First-principles data

When FrPtF6 (R-3m) (-1% biaxial strain in the (0001) plane) is calculated with HSE06 (remark: doubtful: the cell isn't fully relaxed), the D(E) averaged from about 0.2 eV below to about 0.2 eV above EF is 0.642 states/eV per atom, the E_strain is 0.252 meV/atom and the mean in-plane normal stress in the tension-positive convention is -0.010 GPa.

We ran PBEsol on AlGa2HgBa (I-4m2) (with the lattice vectors of BaZnGa2Al) and found that its D(E) averaged from about 0.2 eV below to about 0.2 eV above EF is 0.272 states/eV per atom.

We ran r2SCAN+rVV10+SOC on CuMgBa (P4/nmm) (with the lattice vectors of BaMgAu) (remark: doubtful: it relaxed to a cell whose proportions differ from the given one's by over 8%) and found that its D(E) averaged from about 0.2 eV below to about 0.2 eV above EF is 0.797 states/eV per atom.

When Zn2RuZr (P4/mmm) (with the lattice vectors of ZrRuAu2) is calculated with LDA+SOC, the D(E) averaged from about 0.2 eV below to about 0.2 eV above EF is 0.710 states/eV per atom.

When TaHf2N (Cmmm) is calculated with PBEsol, the D(E) averaged from about 0.2 eV below to about 0.2 eV above EF is 0.424 states/eV per atom, the direction-averaged Drude plasma frequency is 3.991 eV and the directionally averaged resistivity–mean free path product is 16.21 10⁻¹⁶ Ω m².

When Zn2Au2La (I4/mmm) (+1.5% strain applied along the [001] axis) is calculated with HSE06, the D(E) averaged from about 0.2 eV below to about 0.2 eV above EF is 0.487 states/eV per atom.

When Sc2HfCu (P4/mmm) (-0.5% uniaxial strain along [001]) is calculated with HSE12s+SOC, the D(E) averaged from about 0.2 eV below to about 0.2 eV above EF is 0.898 states/eV per atom, the mean Fermi velocity ⟨vF⟩ is 2.735 10⁵ m/s, the E_strain is 0.123 meV/atom and the applied uniaxial stress (σ > 0 for tension) is -0.535 GPa.

When AgMg2BaSi (I4mm) is calculated with LDA, the D(E) averaged from about 0.2 eV below to about 0.2 eV above EF is 0.435 states/eV per atom.

We ran HSEsol on CdCaGe (P4/nmm) (with the lattice vectors of CaMgGe) and found that its D(E) averaged from about 0.2 eV below to about 0.2 eV above EF is 0.143 states/eV per atom.

We ran GAM on InSn3O (Pm-3m) ((001) biaxial strain, ε∥ = +2%, ε⊥ = 0) and found that its D(E) averaged from about 0.2 eV below to about 0.2 eV above EF is 0.393 states/eV per atom, its E_strain is 5.502 meV/atom and its mean in-plane normal stress in the tension-positive convention is 2.021 GPa.

We ran AM05 on AlMo2C MAX phase (P6_3/mmc) and found that its D(E) averaged from about 0.2 eV below to about 0.2 eV above EF is 0.488 states/eV per atom.

We ran r2SCAN+rVV10 on Ca3In2Sn (Cmmm) (remark: doubtful) and found that its D(E) averaged from about 0.2 eV below to about 0.2 eV above EF is 0.289 states/eV per atom.

When C15 Co2Nb (biaxial ε∥ = +3%, (001) plane) is calculated with BLYP, the D(E) averaged from about 0.2 eV below to about 0.2 eV above EF is 1.834 states/eV per atom, the E_strain is 20.91 meV/atom and the mean in-plane normal stress in the tension-positive convention is 8.157 GPa.

When TiIrCu (Cmcm) is calculated with LDA (VWN), the D(E) averaged from about 0.2 eV below to about 0.2 eV above EF is 0.430 states/eV per atom.

When SrAl2H2 (P-3m1) is calculated with PBEsol, the D(E) averaged from about 0.2 eV below to about 0.2 eV above EF is 0.057 states/eV per atom, the Voigt–Reuss–Hill shear modulus is 39.77 GPa, the VRH Young's modulus is 91.86 GPa, the C11 is 126.7 GPa, the C12 is 29.27 GPa and the C13 is 22.24 GPa.

When GaMoTa2 (P4/mmm) is calculated with LDA, the D(E) averaged from about 0.2 eV below to about 0.2 eV above EF is 0.630 states/eV per atom.

We ran LDA on Mo2WZr (Fm-3m) and found that its D(E) averaged from about 0.2 eV below to about 0.2 eV above EF is 0.722 states/eV per atom and its mean Fermi velocity ⟨vF⟩ is 6.747 10⁵ m/s.

When Ti2Ta2GeSi (P4mm) (under +2.25% shear between [110] and [001]) is calculated with r2SCAN+SOC, the D(E) averaged from about 0.2 eV below to about 0.2 eV above EF is 0.506 states/eV per atom, the E_strain is 2.066 meV/atom and the stress in shear is 1.825 GPa.

We ran mBEEF on GaTaAs (P4/nmm) and found that its D(E) averaged from about 0.2 eV below to about 0.2 eV above EF is 0.376 states/eV per atom.

We ran r2SCAN on Al2ZnW (I-4m2) (biaxial ε∥ = -1%, (001) plane) and found that its D(E) averaged from about 0.2 eV below to about 0.2 eV above EF is 0.124 states/eV per atom, its E_strain is 3.519 meV/atom and its mean in-plane normal stress in the tension-positive convention is -3.989 GPa.

We ran OFR2 on L12 Pd3Ti (Pm-3m) (+3% strain applied along the [111] axis) (remark: doubtful: the average over energy may be far from the value at the Fermi level itself, and can even change the other way) and found that its D(E) averaged from about 0.2 eV below to about 0.2 eV above EF is 0.520 states/eV per atom and its mean Fermi velocity ⟨vF⟩ is 2.181 10⁵ m/s.

When IrSnSe4 (C2/m) (+1.6% biaxial strain in the (100) plane, other dimensions held) is calculated with HSE06+D3(BJ), the D(E) averaged from about 0.2 eV below to about 0.2 eV above EF is 0.402 states/eV per atom, the E_strain is 6.608 meV/atom and the mean in-plane normal stress in the tension-positive convention is 2.920 GPa.

When Pd5Hf (Cmmm) is calculated with HSE06, the D(E) averaged from about 0.2 eV below to about 0.2 eV above EF is 0.200 states/eV per atom.

When Ag4Ru (R-3m) is calculated with r2SCAN+rVV10, the D(E) averaged from about 0.2 eV below to about 0.2 eV above EF is 0.493 states/eV per atom, the spin polarization around the Fermi energy is -31.72 % and the largest on-site spin moment is 1.373 Bohr magnetons.